Computed values

Task: estimate the r2SCAN result for the (001) facet of AlGaMn in P4/nmm (remark: on (001), C next to Al, H to Ga).
Answer: r2SCAN dissociative adsorption energy of CH4 (adjacent fragments) -0.07 eV

Task: estimate the r2SCAN+rVV10 result for the (010) facet of HfAsTe in Immm.
Answer: WF 4.92 eV

Task: estimate the HSE06 result for Mg2Ge3O8 in C2/m.
Answer: formation energy -2.06 eV per atom

Task: estimate the r2SCAN result for FeTi2O5 (iron dititanate) in Cmcm.
Answer: formation energy -2.84 eV per atom

Q: What does r2SCAN give for the (101) facet of ULiCsF8 in I-4 (remark: may be polar)?
A: The surface energy is 0.24 J m-2.

Task: estimate the r2SCAN result for Cd5Au in P-62m.
Answer: bulk modulus K 58 GPa

Task: estimate the r2SCAN result for the (111) facet of GaSc in Cmcm.
Answer: surface energy 1.25 J m-2

Task: estimate the PBEsol result for Zr2O in P312.
Answer: average surface energy γ_avg of the Wulff particle 1.81 J m-2, fraction of the Wulff shape covered by the predominant {hkl} family 36 %, flatness of the Wulff polyhedron 1.052, equilibrium crystal shape (ECS) elongation 1, ECS sphericity 0.94 and E_f of a 5 nm nanoparticle -1.675 eV per atom

Task: estimate the LDA result for NiZr2Ge2 in C2/m.
Answer: mean atomic volume 16.1 Å^3/atom

Task: estimate the r2SCAN result for IrAlO4 in Cmmm (remark: without spin-orbit coupling).
Answer: theoretical VBM–CBM gap 0.00 eV

Task: estimate the band alignment in G0W0 (on r2SCAN's bands) result for the (100) surface of Si3As4 in P-43m.
Answer: G₀W₀ ionisation potential (IP) 5.74 eV and E_vac − E_CBM (G0W0, most stable face) 4.64 eV

Task: estimate the r2SCAN result for the (102) facet of GaInHgS4 in I-4.
Answer: surface energy 0.50 J m-2